Calculated properties

An unsupported (112) film with a thickness of 1.81 nm, made of niobium arsenide (NbAs) [I41md, tetragonal] (asymmetric slab of 16 atomic layers, Nb-terminated top surface, T = 300 K, transport along [1-10]) was studied in PBEsol on rescaled r2SCAN geometries (remark: not checked against measurements; functionals differ widely on its moments), where its ballistic conductance per width G/W at -0.2 eV relative to the Fermi level equals 2.88 G₀/nm, its ballistic conductance per width G/W at -0.1 eV relative to the Fermi level equals 3.80 G₀/nm, its ballistic conductance per width G/W at +0.1 eV relative to the Fermi level equals 3.11 G₀/nm and its ballistic conductance per width G/W at +0.2 eV relative to the Fermi level equals 3.64 G₀/nm. Within PBEsol on rescaled r2SCAN geometries, an unsupported (100) film with a thickness of 0.56 nm, made of palladium silicide (PdSi) [Pnma, orthorhombic] (8 atomic layers thick, terminated on each side by Si 0.97 Å above the next Pd plane before relaxation, current in the [010] direction at 300 K) (remark: not checked against measurements) is found to have a ballistic conductance per width G/W at -0.2 eV relative to the Fermi level of 3.16 G₀/nm, a ballistic conductance per width G/W at -0.1 eV relative to the Fermi level of 3.00 G₀/nm, a ballistic conductance per width G/W at +0.1 eV relative to the Fermi level of 3.53 G₀/nm and a ballistic conductance per width G/W at +0.2 eV relative to the Fermi level of 3.95 G₀/nm. An unsupported (110) film with a thickness of 2.91 nm, made of osmium silicide (OsSi) [Pm-3m, cubic] (14-layer slab at 300 K, current in the [001] direction) was studied in RPBE on rescaled r2SCAN geometries (remark: not checked against measurements), where its ballistic conductance per width G/W at -0.2 eV relative to the Fermi level equals 23.1 G₀/nm, its ballistic conductance per width G/W at -0.1 eV relative to the Fermi level equals 21.1 G₀/nm, its ballistic conductance per width G/W at +0.1 eV relative to the Fermi level equals 20.3 G₀/nm and its ballistic conductance per width G/W at +0.2 eV relative to the Fermi level equals 20.1 G₀/nm. A free-standing 1.09 nm thick (112) film of NbP [I41md] (10 atomic layers, unlike faces with the top one Nb-terminated, with 3.4 N atoms/nm² adsorbed in an ordered layer on the top face, 300 K, current along [11-1]) was studied in r2SCAN (remark: not checked against measurements; magnetic here, unlike the bulk, perhaps spuriously; functionals differ widely on its moments), where its ballistic conductance per width G/W at -0.2 eV relative to the Fermi level equals 1.29 G₀/nm, its ballistic conductance per width G/W at -0.1 eV relative to the Fermi level equals 1.80 G₀/nm, its ballistic conductance per width G/W at +0.1 eV relative to the Fermi level equals 2.41 G₀/nm and its ballistic conductance per width G/W at +0.2 eV relative to the Fermi level equals 3.17 G₀/nm. Within RPBE on rescaled r2SCAN geometries, an unsupported (110) film with a thickness of 2.97 nm, made of intermetallic AuAl2 [Fm-3m, cubic] (14-layer slab at 300 K, current in the [001] direction) (remark: not checked against measurements) is found to have a ballistic conductance per width G/W at -0.2 eV relative to the Fermi level of 24.4 G₀/nm, a ballistic conductance per width G/W at -0.1 eV relative to the Fermi level of 24.6 G₀/nm, a ballistic conductance per width G/W at +0.1 eV relative to the Fermi level of 22.8 G₀/nm and a ballistic conductance per width G/W at +0.2 eV relative to the Fermi level of 21.7 G₀/nm. An unsupported (110) film with a thickness of 0.44 nm, made of intermetallic Ru2Al3 [I4/mmm, tetragonal] (2-layer slab at 300 K, current in the [1-10] direction) was studied in RPBE on rescaled r2SCAN geometries (remark: not checked against measurements; functionals differ widely on its moments), where its ballistic conductance per width G/W at -0.2 eV relative to the Fermi level equals 5.91 G₀/nm, its ballistic conductance per width G/W at -0.1 eV relative to the Fermi level equals 5.89 G₀/nm, its ballistic conductance per width G/W at +0.1 eV relative to the Fermi level equals 4.74 G₀/nm and its ballistic conductance per width G/W at +0.2 eV relative to the Fermi level equals 4.45 G₀/nm. An unsupported (010) film with a thickness of 1.24 nm, made of titanium silicide (TiSi2) [Fddd, orthorhombic] (at 300 K with current in the [100] direction, ordered chlorine adatoms on the upper surface at 4.9 per nm², 18 atomic planes, both surfaces ending in silicon and cut 0.72 Å above the nearest underlying titanium plane, axes a, b, c in order of increasing length) was studied in PBEsol on rescaled r2SCAN geometries (remark: not checked against measurements), where its G_ball/W equals 7.34 G₀/nm, its ballistic conductance per unit cross-sectional area equals 0.462 ×10¹⁵ S/m², its specific ballistic conductance (G/A) divided by its bulk value equals 0.688, its σ/σ_bulk (same constant τ) equals 0.459 and its ballistic conductance normalised by that of the bare film for the same transport direction equals 0.783. Within PBEsol on rescaled r2SCAN geometries, an unsupported (101) film with a thickness of 1.12 nm, made of intermetallic CuAl2 [I4/mcm, tetragonal] (18 atomic layers, Al termination top and bottom, bulk-truncated d_12(Al–Cu) = 0.34 Å, ordered O adatoms (4.3 nm⁻²) on the top face only, 300 K, I ∥ [1-1-1]) (remark: not checked against measurements) is found to have a G_ball/W of 6.73 G₀/nm, a ballistic conductance per unit cross-sectional area of 0.463 ×10¹⁵ S/m², a specific ballistic conductance (G/A) divided by its bulk value of 0.471 and a σ/σ_bulk (same constant τ) of 0.251.